{"compound": "La4YPd15", "space_group": "P4/mmm", "method": "r2SCAN", "electrons per atom (filled shells, La 5d)": 2.2, "band centre from the Fermi level (filled shells, La 5d) [eV]": -2.97, "electrons per atom (filled shells, La 4f)": 0.3, "band centre from the Fermi level (filled shells, La 4f) [eV]": -2.45, "electrons per atom (filled shells, Y 4d)": 1.9, "band centre from the Fermi level (filled shells, Y 4d) [eV]": -2.80}
{"compound": "Mo3Al2Ge4", "space_group": "C2", "method": "r2SCAN", "resistivity times mean free path along worst axis [×10⁻¹⁶ Ω m²]": 32.7}
{"compound": "Sr3Ga4O9", "space_group": "P-1", "method": "r2SCAN", "electrons per atom (filled shells, Ga 4s)": 0.5, "band centre from the valence band top (filled shells, Ga 4s) [eV]": -4.99, "electrons per atom (filled shells, Ga 4p)": 0.8, "band centre from the valence band top (filled shells, Ga 4p) [eV]": -2.80, "electrons per atom (filled shells, O 2p)": 5.1, "band centre from the valence band top (filled shells, O 2p) [eV]": -1.59}
{"compound": "SrRhGa2", "space_group": "Pnma", "method": "r2SCAN", "states at the Fermi level per eV per atom of its element (Sr 4d)": 0.21, "states at the Fermi level per eV per atom of its element (Rh 4d)": 0.32, "states at the Fermi level per eV per atom of its element (Ga 4s)": 0.018, "states at the Fermi level per eV per atom of its element (Ga 4p)": 0.22}
{"compound": "Mg(ClO3)2·2H2O", "space_group": "P21/c", "method": "r²SCAN+rVV10", "elastic constant (C44) [GPa]": 21.8, "elastic constant (C55) [GPa]": 21.0, "elastic constant (C66) [GPa]": 12.1, "elastic constant (C15) [GPa]": 5.4, "elastic constant (C25) [GPa]": 1.6, "elastic constant (C35) [GPa]": 3.8}
{"compound": "InGaZrBr6", "space_group": "P-31c", "method": "r²SCAN+rVV10", "mean electron mass [m_e]": 3.00}
{"compound": "V3NiAu", "space_group": "I4mm", "method": "r2SCAN", "largest spin moment within a sphere [μB]": 1.21}
{"compound": "K2CaPbBr6", "space_group": "P21/c", "method": "r²SCAN+rVV10", "energy above hull [meV/atom]": 17, "cohesive energy [eV/atom]": 3.41, "density [g/cm³]": 3.97, "formation energy with spin-orbit coupling [eV/atom]": -1.775}
{"compound": "C10H8Cl2CoN2", "space_group": "P-1", "method": "r²SCAN+rVV10", "calculated band gap [eV]": 1.62}
{"compound": "HfCu2Au2", "space_group": "R-3m", "method": "r2SCAN", "unscreened plasma energy of free electrons [eV]": 5.79, "least unscreened plasma energy over polarisations [eV]": 4.97, "lowest plasmon [eV]": 11.94, "sunlight absorbed by an opaque piece [%]": 43, "daylight through a 10 nm film [%]": 31, "width of hyperbolic range [eV]": 0.00}
{"compound": "ThNiCd", "space_group": "Cmcm", "method": "r2SCAN", "interband ε2 (0.5 eV)": 52, "interband ε2 (0.75 eV)": 44, "interband ε2 (1 eV)": 44, "interband ε2 (1.25 eV)": 35, "interband ε2 (1.5 eV)": 31, "interband ε2 (2 eV)": 24}
{"compound": "Ti3ON", "space_group": "R3c", "method": "r2SCAN", "nearest neighbours (Ti–N) [Å]": 2.06, "nearest neighbours (Ti–O) [Å]": 2.07}